Calculations on Y<sub>5</sub>Al<sub>2</sub>Te<sub>2</sub> (space group Cmce, #64) with r2SCAN+rVV10 yield an atomic volume of 27 A^3/atom.